{"compound": "the reaction Ni(CH2CHCH)* → Ni* + CH2CHCH* on Al/Ni-terminated NiAl(110) precovered with 6.4 Al(CH3) per nm²", "system": "0.94 nm² cell", "method": "optB88-vdW//rev-vdW-DF2", "remark": "the same calculation in rev-vdW-DF2 missed its lab check on clean surfaces' barriers; the barrier may be far too high, as the path may not begin at the reactant's lowest pose; the saddle has no imaginary mode on a rigid slab; the barrier may be too low, as DFT didn't follow the whole path", "energy of the transition state less that on the clean surface, both relative to the gas [eV]": 0.78}
{"compound": "reaction Ni(CH2CHCH2)(Cp)* → Ni(CH2CHCH)(Cp)* + H* on Ni/Si-terminated NiSi(111) precovered with 2.6 Si per nm²", "system": "1.16 nm² surface supercell", "method": "rev-vdW-DF2", "remark": "this method missed its lab check on clean surfaces' barriers; the clean surface was searched harder than the layer; it binds differently on the clean surface", "energy of the transition state less that on the clean surface, both relative to the gas [eV]": -0.01}
{"compound": "reaction RuCp2* → Ru(Cp)* + (Cp)* on Ru(0001) precovered with 1.3 (Cp) per nm²", "system": "1.59 nm² surface supercell", "method": "RPBE//rev-vdW-DF2", "remark": "DFT didn't follow the whole path; it binds differently on the clean surface; the clean surface's value is doubtful", "energy of the transition state less that on the clean surface, both relative to the gas [eV]": 0.71}
{"compound": "reaction CH* → C* + H* on Al/Sc-terminated Al3Sc(111) precovered with 14.6 N per nm²", "system": "1.16 nm² surface supercell", "method": "RPBE//rev-vdW-DF2", "remark": "the layer has a lower arrangement that the search missed; the barrier may be too high, as the path starts above the reactants' lowest state; the surface itself rearranges; counts from the reactant's rearranged layer; may include a further rebuilding of the surface", "energy of the transition state less that on the clean surface, both relative to the gas [eV]": -0.19}